- CaAuSi (Imm2): DFT (r2SCAN) modulus of elasticity in shear 50.7 GPa, modulus of elasticity 127 GPa, Poisson's ratio σ 0.25, calculated density 7.33 g/cm^3, modulus of hydrostatic compression 82.5 GPa, A^U 0.24
- ZrY2Tl2Se6 (C2/m): r2SCAN+rVV10 electron band mass 0.81 m_0
- Au4Sr3Ba3 (Amm2): DFT (r2SCAN) ⟨V_Bader⟩(Ba) 31.1 Å³, ⟨V_Bader⟩(Sr) 29.5 Å³, ⟨V_Bader⟩(Au) 42.2 Å³
- PdPrSb (P63/mmc): DFT (r2SCAN) λ at the reflectance dip 480 nm, dip reflectivity R_dip 37 %
- Fe3MnB4 (Pmm2): DFT (r2SCAN) volume-specific absorption cross-section σ_abs/V of a small sphere in H₂O (400–700 nm) 16 μm²/μm³, volume-specific absorption cross-section σ_abs/V of a small sphere in H₂O (700–1350 nm) 6.0 μm²/μm³
- Y10C3Bi4 (I4/mmm): r2SCAN+rVV10 (remark: metallic, and in good metals electrons carry most of the heat) Pugh's ratio B/G 1.77, longitudinal wave speed cL 4.34 km/s, shear sound velocity 2.46 km/s, vm 2.74 km/s, Debye temp. 280 K, minimum lattice thermal conductivity κ_min 0.61 W/m·K
- Zn2P2S7 (C2): r2SCAN shifted to the HSE06 gap refractive index at 589 nm for light polarized at 27° to a 2.42, n (E ∥ b, λ = 589 nm) 2.43, principal refractive index at 589 nm (axis inclined 11° to c) 2.48
- LaCeMo2O8 (I-4): r2SCAN+U shifted to the HSE06 gap static refractive index n(0) 2.19, high-frequency relative permittivity 4.78, refractive index n (λ = 589 nm) 2.30, birefringence in the long-wavelength limit 0.061, birefringence Δn at 589 nm 0.047, lowest photon energy with direct absorption coefficient α_dir ≥ 1 μm⁻¹ 1.85 eV
- GaHf (Cmcm): DFT (r2SCAN) perceptual lightness L* 72, redness (a*) 1, CIELAB yellow-blue coordinate b* 7, C* value in CIELAB color space 7
- La3Mg3Zn8 (Immm): DFT (r2SCAN) interband part of Im ε(ω) at a photon energy of 3 eV 8.1, interband part of Im ε(ω) at a photon energy of 5 eV 6.4
- TiTlLi3S4 (P-43m): r2SCAN+rVV10 VB1–VB2 splitting 0.00 eV
- Li2KSiF8 (P-1): DFT (r2SCAN) DOS effective mass md* of the conduction band 6.0 m_0, 300 K effective density of conduction-band states NC 3.7e+20 cm^-3, hole mass 8.7 m_0, hole DOS effective mass 11 m_0, effective density of states in the valence band at 300 K 9.2e+20 cm^-3, spacing between the uppermost valence band and the next one of like spin 0.06 eV